Calculated properties

r²SCAN+rVV10 gives the reaction P=O + NH3 → P(NH2)-OH of one molecule with one P=O bond in borophosphosilicate glass with three B and two P to 14 Si (modelled as Si28B6P4O75) (at one 1.45 Å bond picked as typical, with the attacked P bonded to O at 1.45, O at 1.57, O at 1.57 and O at 1.60 Å, and the double bond's O to 1 P, with the molecule beside it, before it reacts) (remark: the glass is a bond-switching model; other bonds change too) a net Bader charge of the phosphorus atom under attack of 3.74 e, a Bader net atomic charge q(O) of the double-bond oxygen of -1.46 e, a Bader charge of the nitrogen from the molecule of -1.31 e and a Bader charge of the transferred hydrogen of 0.46 e.